Calculated properties

Task: estimate the r²SCAN+rVV10 result for a neutral Sn vacancy (site 2 of 2) in Pd3Ni3Ag2Sn4 (P2/m) (24-atom cell, from the pure elements) (remark: doubtful: it includes the strain energy of another functional's geometry).
Answer: E_f 2.2 eV

Task: estimate the r²SCAN+SOC result for a (001) slab of PtTa (#51) (14.9 Å thick layer).
Answer: E_vac − E_F 4.1 eV

Task: estimate the GGA-PBEsol result for a slab model of the (110) surface of SnPd2Tb (thickness: approx. 10 Å).
Answer: magnetic moment per atom 1.5 μ_B/atom

Task: estimate the r²SCAN+D3(BJ)-ATM result for NbLi2O3 (#12).
Answer: CBM effective mass 1.78 m_0

Task: estimate the r²SCAN+rVV10 result for the (010) surface of FePd3Cu (Cmcm) (8.9 Å film).
Answer: magnetic moment per atom 0.9 μ_B/atom

Q: What does HSE give for a sodium-on-niobium substitution (Na_Nb) in cubic NbBaO3 (1-in-8 replacement) (remark: doubtful)?
A: The mean density of states in a window of roughly ±0.4 eV centred on E_F is 0.126 states/eV per atom.

Q: What does AM05 give for a neutral Ni vacancy (next to 8 Ir and 4 Ni) in Ir4Ni5 (I4/mmm) (27-atom cell)?
A: The mean density of states in a window of roughly ±0.4 eV centred on E_F is 1.449 states/eV per atom.

Q: What does HSE06+D3 give for ScSbSe2Te (#8)?
A: The lattice constant a is 21.14 Å, the cell length b is 3.967 Å, the length of lattice vector c is 10.91 Å, the crystallographic density D_x is 5.444 g/cm³, the average nearest-neighbor distance is 2.736 Å and the lattice parameter β (conventional cell) is 115.2 deg.

Task: estimate the SevenNet-0 (machine-learned potential) result for OsSnBaO6 (#5).
Answer: average volume per atom 16 A^3/atom

Task: estimate the optB88-vdW result for RhIr2Nb (#123).
Answer: mean density of states in a window of roughly ±0.4 eV centred on E_F 0.505 states/eV per atom, polycrystalline shear modulus in the Voigt-Reuss-Hill approximation 180.2 GPa, Young's modulus (Voigt–Reuss–Hill average) 449.1 GPa, elastic constant C11 481.8 GPa, elastic constant C12 191.6 GPa and elastic constant C13 208.8 GPa

Q: What does GGA-PBEsol give for ordered InAs0.4Sb0.6 (#166)?
A: The compression modulus is 61 GPa.

Task: estimate the HSE result for neutral interstitial oxygen (O_i) in AlAg (#12) (Ag-rich case, periodic cell with 24 atoms) (remark: doubtful: it includes the strain energy of another functional's geometry).
Answer: E_f -3.4 eV

Q: What does mBEEF give for δ′-dititanium nitride?
A: The mean density of states in a window of roughly ±0.4 eV centred on E_F is 0.461 states/eV per atom.

Task: estimate the SevenNet-0 (machine-learned potential) result for MnCo5 (P4/mmm).
Answer: enthalpy of formation 0.0 eV/atom

Q: What does TASK give for an isolated sheet of kaolinite H4Al2Si2O9 (1L) (remark: doubtful)?
A: The E_vac − E_VBM is 8.8 eV.

Task: estimate the r²SCAN result for Hg substituting for Al in RuAl2 (I4/mmm) (5.56% Hg).
Answer: lattice constant a 3.130 Å, length of lattice vector c 8.561 Å, mean distance between the dopant and its 14 nearest neighbours 2.854 Å and atomic volume change ΔΩ/Ω_0 1.904 %